Within r²SCAN on HSE06 geometries, a Si vacancy complexed with a Ge vacancy in zincblende SiGe (an ordered alloy, charge -1, spin 1/2, about C1 symmetry, nucleus: Ge with 4 Si at 2.41 to 2.60 Å, 5.32 Å from the atom with the most spin) (remark: the ground state is unsure; sensitive to the k-mesh; rough, as it's sensitive to the k-mesh; the isotropic part lacks core polarization) is found to have an isotropic ⁷³Ge hyperfine constant of -17.6 MHz and a b(⁷³Ge) (hyperfine tensor with A∥ = a + 2b) of -1.48 MHz.

A Ge vacancy in tetragonal GeO₂ (charge -1, spin 1/2, about Cs symmetry, nucleus: Ge with 6 O at 1.77 to 1.96 Å, 3.48 Å from the atom with the most spin, mean of 2 alike) was studied in r²SCAN on HSE06 geometries (remark: the state is in doubt; the isotropic part lacks core polarization), where its isotropic ⁷³Ge hyperfine constant equals -1.07 MHz and its b(⁷³Ge) (hyperfine tensor with A∥ = a + 2b) equals -0.14 MHz.

A monovacancy complexed with a monovacancy in Ge (at the measured lattice, charge -3, spin 1/2, about C1 symmetry, nucleus: Ge with 4 Ge at 2.45 to 2.52 Å, 2.52 Å from the atom with the most spin) was studied in r²SCAN on HSE06 geometries (remark: probably depends on the cell's size; sensitive to the k-mesh; rough, as it's sensitive to the k-mesh; the isotropic part lacks core polarization), where its isotropic ⁷³Ge hyperfine constant equals -17.9 MHz and its b(⁷³Ge) (hyperfine tensor with A∥ = a + 2b) equals -2.05 MHz.

Within r²SCAN on HSE06 geometries, an O interstitial complexed with a Ge-on-Si substitution in low quartz (SiO₂) (charge +1, spin 1/2, about C1 symmetry, nucleus: Ge with 4 O at 1.69 to 1.93 Å, part of the defect, 1.93 Å from the atom with the most spin) (remark: the isotropic part lacks core polarization) is found to have an isotropic ⁷³Ge hyperfine constant of 4.02 MHz and a b(⁷³Ge) (hyperfine tensor with A∥ = a + 2b) of -0.14 MHz.